First-principles data

According to RPBE on rescaled rev-vdW-DF2 geometries, inward migration of hydrogen at the stepped (321) surface of molybdenum (1.8 H atoms per nm², from the lowest-energy adsorption site to the lowest-energy subsurface site at depth ≤ 2.15 Å) has an overall barrier (without zero-point energy) of 1.45 eV.

At the LDA level, a parallel-aligned BN homobilayer undergoing in-plane interlayer translation from Ab Bc to Ab Ca registry (compressive normal stress of 1 GPa across the layers, letters run bottom to top, capital letters denote anions) (remark: not checked against measurements) shows a lattice constant (fixed at the lone layer's) of 2.489 Å, a change in the electrostatic potential step (vacuum above minus below) of -376.7 mV, a switchable 2D polarization (half the magnitude of the change in the vertical dipole per area) of 1.667 pC/m, a sliding barrier of 6.18 meV per unit cell, a sliding barrier per area of 1.152 meV/Å² and a peak interlayer shear stress of 399 MPa.

At the HSE06 on r2SCAN+rVV10 geometries level, an (010)-oriented 180° domain boundary in polar orthorhombic Hf0.875Zr0.125O2, space group Pca2_1 (no phase flip of the tetragonal pattern, polar layers coincident across the wall, a single random decoration of 216 lattice sites) (remark: not checked against measurements) shows a wall energy of 350 mJ/m² and a mean barrier for the wall to move one step, held flat (with oxygen staying in its cation tetrahedron) of 68 mJ/m².

At the HSE06 level, tetragonal (P42/nmc) Hf0.5Zr0.5O2 with Mn on 9.38% of the cation sites and compensating vacancies on 4.69% of the O sites (stress-free, one quasi-random Zr15Hf14Mn3O61 cell) (remark: not checked against measurements; the tetragonal cell is distorted, and is tetragonal only on average) shows a mean optical permittivity of 4.48.

At the PBEsol level, a single Mo atom adsorbed on the Ta(110) surface at a biaxial tensile strain of 1.5% (remark: not checked against measurements) shows a hopping diffusion barrier in the easiest direction of 0.687 eV.

According to PBEsol, the asymmetric 50.1° grain boundary (2 -3 0)/(-2 8 -7) (Σ39) in CsCl-type RhAl (remark: not checked against measurements) has a grain boundary energy of 1.7 J/m².

At the HSE06 on r2SCAN geometries level, a Zn atom (neighbours O at 1.97, 1.97, 1.98 and 2.16 Å; nearest metal Ga at 2.69 Å; 2.2 Å from the defect) at an O vacancy (charge +2; the missing O was bonded to 1 Ga and 3 Zn; nearest metals Ga at 1.8 Å, Zn at 2.0 Å, Zn at 2.2 Å, Zn at 2.7 Å and In at 3.6 Å) in amorphous In-Ga-Zn-O (In:Ga:Zn = 2:1:2) (remark: such values missed their lab check; a learned potential made the glass) shows a quadrupole coupling C_Q of ⁶⁷Zn of 26.3 MHz and a field-gradient asymmetry η of 0.44.

According to PW6B95-D3(BJ)//ωB97X-D3(BJ), the product-side complex along the gas-phase abstraction path from MoF6 + CH3 to MoF5 + CH3F (S = 1/2) (remark: not checked against measurements) has an enthalpy at 298 K relative to the separated reactants of -160.4 kJ/mol.

At the rev-vdW-DF2 with HSE06 band edges level, O on F's site in CaF2 (space group Fm-3m) (with the pure elements as reservoirs) (remark: not checked against measurements) shows a formation energy with Fermi level in mid gap of 3.44 eV and a most stable charge with Fermi level in mid gap of -1 e.

At the PBEsol level, Ni occupying Al sites at a symmetric tilt boundary in CsCl-type NiAl (Σ = 5, boundary plane (310), tilt axis [001]) (GB solute coverage = 1.29 atoms nm⁻²) (remark: not checked against measurements) shows a segregation energy from the same sort of site in bulk NiAl (negative if bound) (most stable site) of -0.60 eV.

According to HSE06 (partly with r2SCAN force constants) + T-matrix and Boltzmann transport, copper at a substitutional site (Cu_C) in carbon (space group Fd-3m) (net charge: -1, unpaired electrons: 2, free-carrier scattering omitted) (remark: the same calculation in r2SCAN missed its lab check on dopants that give free carriers; leaves out scattering by the defect's spin or reorientation; rough, as its spin state depends on the k-points) has a lattice thermal conductivity at 300 K (1e17 defects/cm³) of 2570 W/(m K), a lattice thermal conductivity at 300 K (1e18 defects/cm³) of 2290 W/(m K), a lattice thermal conductivity at 300 K (1e19 defects/cm³) of 1420 W/(m K) and a lattice thermal conductivity at 300 K (1e20 defects/cm³) of 470 W/(m K).

According to ωB97M-V//ωB97X-D3(BJ), the SiH(CF3) + H⁺ dissociation channel of the isolated, rearranged SiH2(CF3)⁺ ion (remark: not checked against measurements) has a dissociation energy at 0 K of 9.56 eV.

At the rev-vdW-DF2 level, the reaction Al(dmap)I* → Al(dmap)* + I* on Al-terminated θ-CuAl2(001) (dmap: 1-dimethylamino-2-propoxide) (remark: this method puts whole depositions too far uphill) shows a reaction energy (each species adsorbed separately) of 0.30 eV.

At the ωB97M-V without VV10//ωB97X-D3(BJ) level, gaseous ReOF2 (name: difluorooxorhenium) (remark: not checked against measurements) shows a mean static electronic polarizability of 6.16 Å³.

At the HSE06 level, Ru on Ti's site in tetragonal BaTiO3 (space group P4mm) (with the pure elements as reservoirs) (remark: the perfect host is probably unstable at 0 K; a hybrid suits this metal reservoir poorly; not checked against measurements) shows a formation energy with Fermi level in mid gap of 6.64 eV, a most stable charge with Fermi level in mid gap of 1 e, a formation energy with Fermi level at valence band top (charge +4) of 3.99 eV, a formation energy with Fermi level at valence band top (charge +3) of 4.07 eV, a formation energy with Fermi level at valence band top (charge +2) of 4.36 eV and a formation energy with Fermi level at valence band top (charge +1) of 4.95 eV.

At the RPBE//r2SCAN+rVV10 level, the removal of one surface atom as GeBr3(g) on initially bare Si0.5Ge0.5(100), with buckled dimers (p(2×2)), after adsorbing 13.1 Br per nm² (1.23 nm² cell) (remark: not checked against measurements; a rebuilt layer, which a real surface needn't reach; an upper bound; one random arrangement of the alloy) shows a removal energy (at the easiest site found, with any ligands taken from the surface) of 0.25 eV.

According to PBEsol, substitution of Si by Ti at the coincidence interface formed by the Si-terminated (111) surface of CoSi2 and the (0001) surface of β-Si3N4 (one solute atom per 0.49 nm², with Si3N4 strained -1.2% and -1.2% to fit a 4:1 surface-cell match at 0° rotation) (remark: the same calculation in r2SCAN missed its lab check; an idealized interface, with no sites tried inside the Si3N4; the fracture surfaces are metastable; includes a transfer of charge that parted faces wouldn't have) has a Rice-Wang change in the work of separation per solute atom (negative if embrittling) (solute on the Si3N4 fracture surface) of 0.28 eV.

According to binary-encounter-Bethe (BEB) theory on Hartree-Fock orbitals with an ωB97M-V threshold, gaseous GaMe(OMe)2 (name: dimethoxo(methyl)gallium) (remark: not checked against measurements) has a total electron-impact ionization cross section at 10 eV of 0.0198 Å², a total electron-impact ionization cross section at 12 eV of 0.272 Å², a total electron-impact ionization cross section at 15 eV of 1.29 Å², a total electron-impact ionization cross section at 20 eV of 4.09 Å², a total electron-impact ionization cross section at 30 eV of 8.59 Å² and a total electron-impact ionization cross section at 50 eV of 12.8 Å².

At the rev-vdW-DF2 level, the elementary step CCHC(CC)CHCHCC* → CCHCCHCHCC* + C2* on Ru(0001) at an O precoverage of 7.9 nm⁻² (slab cell with a surface area of 1.02 nm²) (remark: not checked against measurements; the layer rearranges into a higher form than its reference, and a lower one may exist) shows a reaction energy (each species adsorbed separately) of 0.74 eV.

At the r2SCAN+rVV10 on rev-vdW-DF2 geometries level, an ordered monolayer of the thiol C12H26S (R-SH → RS* + ½ H2, R = dodecyl) on bare Ir(111) (4.49 molecules per nm², 2 per cell) (remark: not checked against measurements) shows a work function of the uncoated surface of 5.64 eV.

According to r2SCAN, oxygen-vacancy–nitrogen complex near the amorphous SiO2/amorphous InGaZnO4 interface (model no. 2) (d_int = 0.5 Å (in a-InGaZnO4, from interface #1)) (remark: one site in one model; the glass itself may hold the carrier; the same calculation in HSE06 missed its lab check) has a transition level above valence band of amorphous InGaZnO4 (0/-1) of 1.05 eV.

According to r2SCAN-D4//ωB97X-D3(BJ), the gas-phase dissociative electron attachment e⁻ + SnBrI → SnI⁻ + Br (remark: not checked against measurements) has a thermochemical threshold energy at 0 K of 1.77 eV.

According to r2SCAN+rVV10//rev-vdW-DF2, the reaction CH3CH* → CH3C* + H* on Ru/Si-terminated CsCl-type RuSi(110) (remark: the same calculation in rev-vdW-DF2 missed its lab check) has an activation barrier from the adsorbed reactant of 0.20 eV.

According to r2SCAN+rVV10, zincblende Al0.83Sc0.17N with 2.08% In cation substitution (fully relaxed, single Al39Sc8InN48 SQS) has an effective coordination number of N of 3.9 and a mean bond length of N of 1.922 Å.